Computed values

Crystal  Symmetry  Functional  net magnetization [μB/atom]
monoclinic Li5V(PO4)2F2  P2_1/c, #14  r2SCAN+U  0.00
monoclinic rubidium indium neptunium oxide (Rb2InNp3O12)  C2/m, #12  r2SCAN+U  0.00
trigonal sodium tin vanadium chloride (NaSnVCl6)  P-31c, #163  r2SCAN+U+rVV10  0.00
VNiRhZn  P4mm  DFT (r2SCAN)  0.51
tetragonal Sc-Zr-Zn compound Sc5Zr4Zn  P4/mmm, #123  DFT (r2SCAN)  0.01
tetragonal gadolinium nickel phosphide (GdNi4P2)  P4_2/mnm, #136  DFT (r2SCAN)  0.00
triclinic Mn5Cr(PO4)6  P1, #1  r2SCAN+U  0.03
Cs2NbCl6  I4/mmm  r2SCAN+rVV10  0.00
orthorhombic Y-Mg-Co compound Y7Mg2Co2  Imm2, #44  DFT (r2SCAN)  0.00
Ca2NpIr3  R-3m  DFT (r2SCAN)  0.48
orthorhombic Co-Ir compound Co3Ir  Pmm2, #25  DFT (r2SCAN)  1.52
orthorhombic V-Cr-Rh compound V4CrRh  Cmmm, #65  DFT (r2SCAN)  0.00